Simulation summary

| Formula | Symmetry | Case | Method | Calculated smallest direct gap [eV] |
|---|---|---|---|---|
| FeNb2S6 | #8 | -1.6% [010] uniaxial strain | DFT-LDA | 1.162 |